DFT results

YNiGa<sub>2</sub>(001) surface in Cmcm, No. 63 (film 6.6 angstroms in thickness) was studied in GGA-PBEsol, where its density of states within about 0.2 eV of the Fermi level equals 0.906 states/eV per atom. A thin (10-10)-oriented layer of Zr<sub>6</sub>AlAs<sub>2</sub> (ca. 13 Å thick, in the ordered crystal's own setting, outermost Zr sites occupied by Ti) was studied in r2SCAN meta-GGA, where its density of states within about 0.2 eV of the Fermi level equals 0.544 states/eV per atom, its spin polarisation near the Fermi level equals 1.16 % and its largest spin moment on one atom equals 1.254 μB. The (10-10) surface of YSc3Ni4 in R-3m (6.4 Å film) was studied in GAM, where its density of states within about 0.2 eV of the Fermi level equals 0.893 states/eV per atom. A sheet of NbMo4SSe9 in Cm (2 layers) was studied in r²SCAN+D3(BJ), where its density of states within about 0.2 eV of the Fermi level equals 0.353 states/eV per atom. The (101) surface of V4SiSb2 in I4/mcm (6.3 Å film) was studied in r2SCAN meta-GGA, where its density of states within about 0.2 eV of the Fermi level equals 0.850 states/eV per atom. Pd<sub>2</sub>Cu<sub>3</sub>Ga<sub>8</sub>(010) surface in Cmmm, No. 65 (film 6.1 angstroms in thickness) was studied in HSE06 hybrid DFT (remark: doubtful), where its density of states within about 0.2 eV of the Fermi level equals 0.402 states/eV per atom. Within HISS, NbMo<sub>4</sub>(101) surface in I4/m, No. 87 (film 8.6 angstroms in thickness) is found to have a density of states within about 0.2 eV of the Fermi level of 0.537 states/eV per atom. Within HSE06 hybrid DFT, a thin (10-10)-oriented layer of ScCoGe (ca. 11 Å thick, in the ordered crystal's own setting, outermost Sc sites occupied by Hf) is found to have a density of states within about 0.2 eV of the Fermi level of 0.256 states/eV per atom and a spin polarisation near the Fermi level of 4.87 %. WAlO<sub>4</sub>(001) surface in P2<sub>1</sub>/c, No. 14 (film 10.0 angstroms in thickness) was studied in DFT-LDA, where its density of states within about 0.2 eV of the Fermi level equals 0.445 states/eV per atom. The (101) surface of FeIr3Ga2 in P4/mmm (5.7 Å film) was studied in HSE06 hybrid DFT, where its density of states within about 0.2 eV of the Fermi level equals 0.267 states/eV per atom, its spin polarisation near the Fermi level equals -1.89 % and its largest spin moment on one atom equals 3.646 μB. TiMo2Ga2 in P4/mbm was studied in GGA-PBEsol, where its density of states within about 0.2 eV of the Fermi level equals 0.402 states/eV per atom. Y<sub>5</sub>SbBi<sub>4</sub>(100) surface in Immm, No. 71 (film 8.8 angstroms in thickness) was studied in DFT-LDA, where its density of states within about 0.2 eV of the Fermi level equals 0.249 states/eV per atom.